LiCaCl3 [R3c, rhombohedral], yttrium substitutional on calcium, 1 in 6 by r2SCAN meta-GGA -> cell spin magnetic moment 1 μB, largest local magnetic moment (spin contribution) 0.503 μB
2H beta-GaSe, ruthenium substitutional on gallium, 1 in 16 by MS1 -> cell spin magnetic moment 0.998 μB, largest local magnetic moment (spin contribution) 0.657 μB
alpha-TcCl3, ruthenium substitutional on technetium, 1 in 6 by DFT-LDA -> cell spin magnetic moment 1 μB, largest local magnetic moment (spin contribution) 0.319 μB
columbite-type SnO2, gold substitutional on tin, 1 in 8 by PBEsol+SOC -> cell spin magnetic moment 0.987 μB, largest local magnetic moment (spin contribution) 0.384 μB, maximum on-site orbital magnetic moment (absolute value) 0.176 μB